Relaxed structures from a DFT study of these cases:
- C on Ga's site with added H near the interface of Si3N4 on the polar faces of GaN
- C on Ga's site near the interface of Si3N4 on the polar faces of GaN

They can include metastable forms and reference structures, such as a clean host or a free molecule. Learned potentials proposed many of the starting structures, and made any amorphous part.

A periodic cell (CGa74H21N146Si50, charge -3), relaxed in HSE06:
292
Lattice="11.4786 0 0 -0.4415 11.4701 0 -0.2932 -0.2245 23.9293" pbc="T T T"
H 7.198 10.316 0.009
N 10.157 1.227 0.435
N 0.024 6.619 0.534
N 9.177 4.397 0.674
N 1.681 0.425 0.833
N 6.983 1.959 0.792
N 3.831 2.708 0.835
N 0.759 3.558 0.826
N 6.125 4.973 0.757
N 2.159 8.85 0.815
N 10.529 9.628 0.767
N 4.296 11.084 0.774
N 3.052 5.765 0.853
N 8.293 7.349 0.907
N 5.249 8.069 0.874
N 7.402 10.401 0.992
Ga 8.726 2.491 1.252
Ga 10.124 7.832 1.337
Ga 9.22 10.964 1.304
Ga 0.4 1.672 1.354
Ga 5.684 3.165 1.411
Ga 10.945 4.861 1.408
Ga 7.838 5.553 1.448
Ga 4.742 6.252 1.414
Ga 1.78 7.019 1.354
Ga 0.833 10.176 1.379
Ga 6.518 0.271 1.453
Ga 3.365 0.896 1.453
Ga 2.577 4.079 1.468
Ga 6.983 8.609 1.536
Ga 3.908 9.331 1.484
N 0.345 1.733 3.316
N 8.782 2.494 3.251
N 10.957 4.813 3.315
N 1.69 7.078 3.323
N 10.094 7.83 3.284
N 0.805 10.114 3.339
N 9.205 10.931 3.272
N 6.514 0.193 3.391
N 3.464 0.94 3.394
N 5.64 3.249 3.361
N 2.561 3.993 3.4
N 7.859 5.532 3.354
N 4.802 6.308 3.371
N 6.981 8.604 3.429
N 3.901 9.358 3.393
Ga 1.67 0.445 3.985
Ga 10.082 1.232 3.982
Ga 6.999 1.988 3.972
Ga 3.888 2.725 4.043
Ga 0.795 3.495 4.005
Ga 9.2 4.256 3.976
Ga 6.087 5.02 4.023
Ga 3.014 5.797 3.996
Ga -0.053 6.581 3.991
Ga 8.326 7.321 3.989
Ga 2.114 8.85 4.01
Ga 10.517 9.635 3.959
Ga 7.436 10.417 3.991
Ga 5.213 8.075 4.061
Ga 4.328 11.147 4.067
N 1.675 0.456 5.934
N 10.083 1.223 5.924
N 6.992 1.976 5.926
N 0.802 3.489 5.942
N 9.202 4.257 5.904
N 6.091 5.018 5.947
N 3.011 5.794 5.942
N -0.058 6.547 5.906
N 8.301 7.32 5.9
N 2.124 8.862 5.934
N 10.508 9.627 5.896
N 7.425 10.405 5.918
N 3.886 2.732 5.98
N 5.204 8.086 5.979
N 4.324 11.146 5.997
Ga 10.079 7.815 6.521
Ga 6.543 0.194 6.616
Ga 3.427 0.953 6.645
Ga 0.365 1.716 6.647
Ga 8.752 2.482 6.599
Ga 5.659 3.235 6.613
Ga 2.559 4.018 6.628
Ga 10.968 4.769 6.594
Ga 7.868 5.532 6.56
Ga 4.77 6.292 6.625
Ga 1.699 7.083 6.607
Ga 6.988 8.615 6.577
Ga 3.872 9.355 6.646
Ga 0.806 10.141 6.59
Ga 9.185 10.909 6.569
N 10.069 7.778 8.402
N 8.745 2.474 8.534
N 5.649 3.226 8.548
N 10.976 4.75 8.508
N 7.863 5.519 8.463
N 1.715 7.106 8.518
N 6.979 8.634 8.487
N 0.795 10.143 8.511
N 9.171 10.913 8.49
N 6.529 0.187 8.561
N 3.423 0.954 8.586
N 0.373 1.706 8.605
N 2.558 4.021 8.571
N 4.78 6.284 8.554
N 3.861 9.348 8.571
Ga 10.46 9.546 9.031
Ga 9.2 4.29 9.139
Ga 8.321 7.324 9.143
Ga 10.067 1.191 9.221
Ga 6.982 1.97 9.206
Ga 3.876 2.747 9.232
Ga 6.131 5.016 9.187
Ga 2.986 5.819 9.244
Ga -0.069 6.585 9.18
Ga 5.236 8.082 9.175
Ga 7.442 10.383 9.21
Ga 4.303 11.127 9.198
Ga 1.674 0.397 9.314
Ga 0.807 3.509 9.284
Ga 2.062 8.871 9.29
N 10.747 9.368 10.801
N 0.129 6.44 10.981
N 8.177 7.312 10.955
N 10.033 1.239 11.148
N 9.203 4.323 11.053
N 6.152 4.953 11.121
N 5.246 8.06 11.098
N 4.283 11.097 11.134
N 6.987 1.957 11.169
N 3.897 2.763 11.18
N 3.058 5.809 11.174
N 2.177 8.858 11.242
N 7.411 10.412 11.163
N 1.756 0.417 11.289
N 0.83 3.462 11.266
Ga 6.475 0.15 11.731
Ga 8.776 2.578 11.715
Ga 10.966 4.885 11.659
Ga 7.912 5.663 11.711
Ga 4.842 6.252 11.711
Ga 7.065 8.565 11.702
Ga 3.504 0.981 11.844
Ga 5.667 3.224 11.773
Ga 1.636 7.07 11.826
Ga 3.953 9.263 11.774
Ga 0.347 1.66 11.859
Ga 2.587 4.075 11.913
C 10.632 9.917 11.924
Ga 9.037 11.042 12.049
Ga 1.055 10.101 12.264
H 0.183 1.492 13.412
H 3.866 1.174 13.472
N 6.102 0.02 13.576
N 8.917 2.974 13.584
N 10.804 5.222 13.6
N 8.108 5.814 13.636
N 5.052 6.087 13.622
N 7.013 8.308 13.621
N 10.041 7.927 13.726
N 2.958 4.271 13.816
N 1.429 7.163 13.777
N 4.114 8.639 13.79
N 5.569 3.141 13.875
H 0.005 4.584 14.016
N 8.968 0.073 14.054
H 6.542 3.38 14.092
Si 9.168 4.614 14.077
Si 8.497 7.477 14.103
N 1.8 9.861 14.141
Si -0.242 6.919 14.219
Si 5.555 7.594 14.201
H 4.309 9.578 14.161
Si 4.564 4.648 14.357
H 0.448 2.67 14.459
Si 2.45 8.307 14.534
H 9.285 11.014 14.521
Si 5.533 1.347 14.561
Si 6.92 11.223 14.683
Si 8.784 1.765 14.771
N 0.568 3.385 15.182
N 7.187 1.418 15.338
Si 2.186 3.908 15.278
Si 0.952 10.592 15.333
N 1.525 0.809 15.556
N 10.711 10.638 15.716
N 9.215 4.339 15.754
N 4.64 0.452 15.941
N 3.376 2.734 15.871
N 5.709 7.635 15.933
N 8.465 7.855 15.888
N 10.086 1.85 15.952
N -0.358 6.78 16.038
N 6.571 10.18 15.966
N 4.71 4.824 16.105
Si 10.62 3.472 16.173
N 2.827 8.002 16.246
Si -0.105 0.807 16.287
Si 3.026 1.175 16.309
H 9.077 5.141 16.351
N 1.963 5.234 16.436
Si 7.05 8.582 16.439
Si 9.823 7.579 16.873
Si 4.408 7.918 16.934
Si 5.258 10.859 16.936
H 6.384 2.017 17.048
Si 4.542 3.336 16.993
N 1.312 10.044 16.988
Si 3.461 5.391 17.215
Si 0.502 5.758 17.152
Si -0.35 10.201 17.333
N 11.073 4.209 17.629
Si 2.532 9.141 17.631
N 4.261 9.565 17.575
N 5.692 2.344 17.734
H 6.815 6.056 17.851
N -0.15 0.321 18.028
N 2.597 1.356 17.959
N 10.319 8.908 17.961
N 9.412 6.441 18.102
N 4.098 6.678 18.136
N 6.856 0.118 18.198
N 3.52 4.002 18.229
N 7.083 8.766 18.17
H 2.018 0.627 18.345
H 8.769 2.138 18.63
N 0.622 6.731 18.619
Si 7.943 6 18.793
Si 2.679 2.735 18.949
Si 7.372 10.352 18.886
Si 10.065 3.891 19.049
Si 5.922 1.273 19.154
N 9.638 2.208 19.152
N 8.355 4.43 19.342
Si 10.36 0.683 19.428
Si 10.575 6.512 19.375
N 2.131 8.825 19.374
N 8.979 10.665 19.522
Si 10.117 9.289 19.644
Si 6.505 8.121 19.721
Si 4.285 6.269 19.84
N 4.985 -0.063 19.969
N 1.297 3.027 19.972
Si 1.612 7.251 19.96
N 10.924 4.975 20.09
N 3.796 2.301 20.158
N 5.435 4.899 20.203
N 2.575 5.85 20.301
N 7.503 6.856 20.255
N 9.91 7.768 20.337
N 4.905 7.918 20.299
N 6.639 9.75 20.328
N 6.395 2.479 20.372
Si 7.109 4.049 20.434
N 2.144 0.308 20.522
Si 1.12 4.653 20.612
N -0.019 9.881 20.607
Si 1.726 10.051 20.589
Si 3.776 0.733 20.806
Si 4.898 3.358 20.767
Si 4.79 9.737 20.808
N 10.994 0.93 21.147
Si 1.135 1.596 21.052
H -0.374 10.698 21.112
Si 8.695 7.367 21.467
H 0.159 8.214 21.517
N 0.704 7.355 21.576
N 3.149 9.881 21.684
Si 7.269 10.087 21.917
N 8.372 0.275 22.154
N 7.365 4.295 22.175
N 0.77 4.821 22.323
N 8.203 8.736 22.324
N 4.52 3.627 22.424
N 9.541 6.018 22.364
N 5.538 10.149 22.41
H 7.572 0.812 22.506
N 4.077 0.934 22.482
Si 9.81 1.252 22.505
N 1.677 2.298 22.537
N 10.121 3.026 22.522
H 5.496 6.111 22.568
Si -0.172 6.224 22.645
Si 8.969 4.388 22.835
Si 5.787 4.712 22.939
Si 3.426 2.4 23.045
Si 0.378 3.344 23.038
Si 4.056 10.825 22.959
H 1.924 8.626 23.725
H 10.161 9.386 23.678
H 7.952 7.279 23.828
H 4.987 7.891 23.786
